Calculated properties

HSE06 hybrid DFT gives missing O atom near the interface of amorphous Al2O3 with amorphous In3GaZn2O8 (z = 1.4 Å into a-Al2O3 (z = 0 at interface 2), bonding neighbors: 3 Al, EF = 0 at the a-In3GaZn2O8 VBM, O2 molecules as chemical potential reference) (remark: one site in one model; includes a wider rearrangement of the stack; not checked against measurements) a formation energy (q = 0) of 5.98 eV.
transition-state theory on ωB97M-V//r2SCAN+rVV10 gives the reaction O-[C3H9Si]* + Hf(NMe2)4 → O-Hf(NMe2)3* + [C3H9Si]NMe2 (Hf(NMe2)4 = tetrakis(dimethylamido)hafnium) at a full inhibitor layer of methoxytrimethylsilane (bound by SiMe3(OMe) + H* → SiC3H9* + CH4O; 2.5 per nm²), less one molecule per cell, on amorphous HfO2 surface bearing 6.7 OH groups per nm² (supercell area 1.19 nm², p_gas = 10 Pa) (remark: not checked against measurements; one patch of a glass that a learned potential made; with estimated vibrations) a log10 of the rate constant from the adsorbed state in s⁻¹ at 250 °C of -5.8.
r2SCAN meta-GGA predicts that interstitial Cu in ZrSiO4 (space group I41/amd) (in the lowest form on its migration path) (remark: not checked against measurements) has a defect relaxation volume in charge state +1 at EF = E_VBM of 7.8 Å^3 and an Ω_rel for q = +1 with EF at the conduction-band minimum of 12.3 Å^3.
ωB97M-V//ωB97X-D3(BJ) gives the gas-phase dissociative electron attachment e⁻ + NbO(OH)2 → Nb(OH)2 + O⁻ (remark: not checked against measurements) a reaction threshold energy from thermochemistry at 0 K of 5.73 eV.
r2SCAN meta-GGA gives an O atom (bonded to 4 In at 2.08 to 2.50 Å) in amorphous In-Zn-O with In:Zn = 5:1 (pristine structure from quench run 1) (remark: such values missed their lab check; a learned potential made the glass) a ¹⁷O C_Q of 2.87 MHz and an electric field gradient asymmetry parameter of 0.78.
optB88-vdW//rev-vdW-DF2 predicts that Ta3B2 (space group P4/mbm) (remark: not checked against measurements) has a ΔfH at T = 298 K within the harmonic approximation of -0.652 eV atom⁻¹.
harmonic transition-state theory on rev-vdW-DF2 gives AlF* + H* → Al* + HF* on the Mo(321) surface (remark: this method missed its lab check on barriers) a log10 of the forward rate coefficient in s⁻¹ per surface site at 200 °C, for unit coverages of the reactants of -10.9, a log10 of the forward rate coefficient in s⁻¹ per surface site at 300 °C, for unit coverages of the reactants of -6.7, a log10 of the forward rate coefficient in s⁻¹ per surface site at 400 °C, for unit coverages of the reactants of -3.7 and a log₁₀(k_−1/s⁻¹), reverse step, per site with θ = 1 for each reacting adsorbate, T = 300 °C of 10.5.
ωB97M-V//ωB97X-D3(BJ) predicts that the gas-phase ion-pair formation e⁻ + Co(EtCp) → Co⁺ + EtCp⁻ + e⁻ (remark: not checked against measurements; unsure, as CCSD(T) disagrees) has a reaction threshold energy from thermochemistry at 0 K of 8.53 eV.
scalar-relativistic LDA gives an isolated neutral B–Ta atom pair (lowest state found, E(AB) − E(A) − E(B)) (remark: not checked against measurements; lacks spin-orbit coupling, which matters here) an interatomic potential at 1.3 Å of 5.159 eV, an interatomic potential at 1.4 Å of 1.118 eV, an interatomic potential at 1.5 Å of -0.979 eV, an interatomic potential at 1.6 Å of -2.627 eV and an interatomic potential at 1.8 Å of -3.917 eV.
rev-vdW-DF2 predicts that a layer of atomic hydrogen adsorbed on the nitrogen-terminated (10-11) face of ε-TaN (surface cell area 1.12 nm²) has a surface work function at 0.9 adsorbates/nm² of 4.27 eV, an adsorbate Bader charge, averaged over the adlayer, at 0.9 adsorbates/nm² of -0.52 e, a surface work function at 3.6 adsorbates/nm² of 4.24 eV, an adsorbate Bader charge, averaged over the adlayer, at 3.6 adsorbates/nm² of -0.52 e, a surface work function at 7.1 adsorbates/nm² of 4.62 eV and an adsorbate Bader charge, averaged over the adlayer, at 7.1 adsorbates/nm² of -0.47 e.
transition-state theory on rev-vdW-DF2//r2SCAN+rVV10 predicts that (cyclopentadienyl)tris(dimethylamido)hafnium adsorbed on a full inhibitor layer of trimethylamine (bound by NMe3 → C3H8N* + ½ H2; 3.4 per nm²) on bare W(110) (1.48 nm² cell, gas at 10 Pa) (remark: not checked against measurements; with estimated vibrations) has a log10 of the equilibrium fractional coverage by the intact molecule at 250 °C, ignoring reactions of -10.1.
DFT (PBEsol) gives a Pbcn-phase HfO2 supercell with substitutional doping of 3.12 Gd per 100 cations and 1.56 F per 100 anions (fully relaxed Hf31GdO63F supercell, one special quasi-random structure) (remark: not checked against measurements) a smallest pseudocubic lattice constant of 4.926 Å, an intermediate pseudocubic lattice parameter of 5.208 Å and a largest pseudocubic lattice parameter of 5.717 Å.
RPBE//rev-vdW-DF2 gives the reaction NbF5* + SiCl3* → NbF4* + SiCl3F* on Si-terminated NbSi2(10-12) (remark: this method puts whole depositions too far uphill) a ΔE_rxn (species adsorbed separately) of -1.11 eV.
LC-ωPBE-D3(BJ)/SMD//B3LYP-D4 with no outer waters and a literature proton hydration energy gives the loss of H⁺ and 2 H2O from [VO(O2)(OH)(H2O)3] to form [VO(O2)(OH)2]⁻ in water (ligand, in any protonation state: peroxide) (remark: the same calculation in ωB97M-V/SMD missed its lab check; the method's mean absolute error on like measurements is 4.1 log units) a pK_a at 25 °C of -6.3.
RPBE//rev-vdW-DF2 predicts that TiBr3* → TiBr2* + Br* on the Al-terminated Al3Ti(110) surface (remark: the program warned about an electronic state; no saddle was found on the path) has an energy barrier of the proposed pathway from the adsorbed reactant of 0.21 eV.
r2SCAN on HSE06 geometries gives a vacancy of Si next to interstitial O in β-Si3N4 (space group P63/m) (charge -3, spin 1/2, about Cs symmetry, nucleus: Si with 4 N at 1.62 to 1.79 Å, 4.82 Å from the atom with the most spin) a net unpaired spin inside the atomic Voronoi polyhedron of 0.002 electrons.
HSE06 hybrid DFT gives a C vacancy near the interface of SiO2 on 4H-SiC(11-20) (4-fold Si-coordinated site in 4H-SiC, 3.8 Å away from interface 1) (remark: one site in one model; a metastable level; this method missed its lab check; includes rebonding) an E_opt(-1 → -2) above EV of 4H-SiC of 3.58 eV, a structural relaxation energy after vertical charging, q = -1 to q = -2 of 0.75 eV, an E_opt(-2 → -1) above EV of 4H-SiC of 2.22 eV, a structural relaxation energy after vertical charging, q = -2 to q = -1 of 0.61 eV and a mass-weighted atomic displacement on charge capture or emission, ΔQ (-1/-2) of 3.4 amu^½ Å.
ωB97M-V/SMD//B3LYP-D4 gives the aqueous reaction H2O + SiCl(OSiH3)3 → SiH3(OH) + SiCl(OH)(OSiH3)2 (undissociated molecules at 1 mol/L in pure water, no explicit solvent) (remark: checked against only a few measurements) a Gibbs free energy change for the reaction at 25 °C of 7.6 kJ/mol and an electronic energy of reaction of 18.1 kJ/mol.
r2SCAN meta-GGA predicts that an O atom (bonded to 3 Ga at 1.85 to 2.25 Å) in Ga2O3 in the amorphous state (pristine structure from quench run 1) (remark: such values missed their lab check; a learned potential made the glass) has a ¹⁷O C_Q of 5.01 MHz and an electric field gradient asymmetry parameter of 0.41.
r2SCAN-D4/SMD//B3LYP-D4 gives the reaction in water of the H2PO4⁻ anion with the silicon nitride model compound Si(NH2)3-NH2 to break the Si–N bond (+3 explicit H2O, 1 M etchant, associative route, 2nd alternative to the lowest route found) (remark: this method missed its lab check; ωB97M-V's Si-N barriers are far below those from measured etch rates) a ΔG‡ at 25 °C (maximum rise in G from the reactants or any prior minimum) of 30.4 kJ/mol.
scalar-relativistic r2SCAN gives an isolated pair of neutral N and Cd atoms (lowest electronic state found) a gap from the lowest to the next electron configuration found with the atoms 0.25 Å apart of 0.36 eV, a gap from the lowest to the next electron configuration found with the atoms 0.3 Å apart of 0.35 eV, a gap from the lowest to the next electron configuration found with the atoms 0.35 Å apart of 0.66 eV, a gap from the lowest to the next electron configuration found with the atoms 0.4 Å apart of 0.48 eV, a gap from the lowest to the next electron configuration found with the atoms 0.45 Å apart of 0.57 eV and a gap from the lowest to the next electron configuration found with the atoms 1 Å apart of 0.80 eV.
ωB97M-V/SMD//B3LYP-D4 predicts that Ge–Si bond oxidation by aqueous HO2⁻ in the Ge(OSiH3)2(SiH3)-SiH3 cluster model of native-oxide-covered SiGe (3 additional explicit water molecules, 1 M etchant, stepwise oxidation) (remark: this method missed its lab check) has a Gibbs free energy of the reactant complex relative to the separated reactants at 25 °C of 16.4 kJ/mol, a first transition-state free energy referenced to the reactants at infinite separation (silicon–oxygen bond formation, 25 °C) of 18.8 kJ/mol, a Gibbs free energy change from the isolated reactants to the first intermediate, in which the bond remains intact, at 25 °C of -19.4 kJ/mol, a ΔG(separated reactants → intermediate 2) at 25 °C (bond cleavage with no replacement) of -30.8 kJ/mol, a Gibbs energy of the third transition state relative to the separated reactants (Ge-O forms, O-O breaks and H transfer, 25 °C) of 7.3 kJ/mol and a relative free energy of the product complex (PC) at 25 °C, with the sum of the isolated reactants set to zero of -465.7 kJ/mol.
rev-vdW-DF2 gives the reaction SiH2I2* → SiH2I* + I* on Si-terminated CoSi2(111) precovered with 16.1 Si per nm² (1.12 nm² cell) a length of the breaking Si-I bond in the transition state of 2.68 Å, an absolute value of the transition-state imaginary frequency, frozen slab of 111 cm⁻¹, a Bader charge on the adsorbate in the transition state (net) of -0.06 e and a ZPVE correction to the forward barrier height of -0.03 eV.
RPBE predicts that pseudomorphic Ti on clean W-terminated WC(0001) (remark: the same calculation in r2SCAN+rVV10 missed its lab check on wetting) has a differential formation energy per atom of monolayer 1, unstrained bulk metal reference (wetting if negative) of -0.26 eV, an energy change per atom on transferring metal from its unstrained bulk to monolayer 2 of 0.01 eV, an energy change per atom on transferring metal from its unstrained bulk to monolayer 3 of 0.06 eV, a Δγ for the first monolayer, bulk-metal reference of -0.57 J/m² and a first-layer binding energy per atom with respect to isolated gas-phase atoms (positive if bound) of 5.07 eV.